Crystal, Symmetry, System, Method, Remark, Defect formation energy [eV]
Hf12Al3Sn, "P4/mmm, #123", "neutral antisite Sn on the Al sublattice (site 2 of 2), pure-element reservoirs, 32-atom supercell", PET-OMat-S (machine-learned potential), -, 0.00
Sr2AgGa3Ge4, "P-4m2, #115", "neutral interstitial Ga, pure-element reservoirs, 30-atom supercell", DFT-PBEsol, -, 1.58
Mn2ZnC, "P6_3/mmc, #194", "neutral vacancy on the Mn sublattice, pure-element reservoirs, 32-atom supercell", DFT-PBEsol, -, 2.03
GeSiC, "P1, #1", "neutral antisite Si on the Ge sublattice (site 4 of 4), pure-element reservoirs, 48-atom supercell", r2SCAN+SOC, doubtful: it includes the strain energy of another functional's geometry, -0.57
Sc8C3N, "R-3m, #166", "neutral vacancy on the Sc sublattice (next to 3 C), pure-element reservoirs, 24-atom supercell", DFT-HSE06, doubtful: it includes the strain energy of another functional's geometry, 4.76
rubidium hexatitanate, "C2/m, #12", "neutral interstitial O, pure-element reservoirs, 42-atom supercell", GAM, doubtful: it includes the strain energy of another functional's geometry, 1.49
LaCo2BP, I4mm, "neutral B-on-P antisite, 25-atom cell, from the pure elements", DFT-PBEsol, -, 1.61
SnGe5Se5Te, "P3m1, #156", "neutral antisite Ge on the Te sublattice, pure-element reservoirs, 48-atom supercell", DFT-PBEsol, doubtful, 1.18